DFT results

1. Cu2PtIn (P4/mmm): DFT (r2SCAN) stiffness coefficient c11 214 GPa, stiffness coefficient c12 145 GPa, stiffness coefficient c13 135 GPa, stiffness coefficient c33 177 GPa, stiffness coefficient c44 61.1 GPa, stiffness coefficient c66 68.6 GPa
2. LuFe6Ge6 (P6/mmm): DFT (r2SCAN) stiffness coefficient c11 248 GPa, stiffness coefficient c12 70.0 GPa, stiffness coefficient c13 55.7 GPa, stiffness coefficient c33 328 GPa, stiffness coefficient c44 66.1 GPa
3. OsSb2 (Pnnm): DFT (r2SCAN) stiffness coefficient c44 64.6 GPa, stiffness coefficient c55 114 GPa, stiffness coefficient c66 138 GPa
4. Y₄GeAsSe₂ (P2/m, No. 10): DFT (r2SCAN) stiffness coefficient c11 144 GPa, stiffness coefficient c12 39.0 GPa, stiffness coefficient c13 49.1 GPa, stiffness coefficient c22 144 GPa, stiffness coefficient c23 49.5 GPa, stiffness coefficient c33 126 GPa
5. MnPd2Zn (Pmmm): DFT (r2SCAN) stiffness coefficient c44 83.4 GPa, stiffness coefficient c55 52.7 GPa, stiffness coefficient c66 91.5 GPa
6. Ba₅Zn₆ (Cmmm, No. 65): DFT (r2SCAN) stiffness coefficient c44 8.8 GPa, stiffness coefficient c55 3.0 GPa, stiffness coefficient c66 7.1 GPa
7. C₉H₂₅NOPbSi₂ (P-1, No. 2): r2SCAN+rVV10 stiffness coefficient c44 3.0 GPa, stiffness coefficient c55 4.5 GPa, stiffness coefficient c66 4.7 GPa, stiffness coefficient c14 -1.5 GPa, stiffness coefficient c15 -0.4 GPa, stiffness coefficient c16 0.3 GPa
8. YBiTe₃ (R3m, No. 160): r2SCAN+rVV10 stiffness coefficient c11 67.3 GPa, stiffness coefficient c12 17.9 GPa, stiffness coefficient c13 16.2 GPa, stiffness coefficient c33 42.2 GPa, stiffness coefficient c44 19.0 GPa, stiffness coefficient c14 -8.1 GPa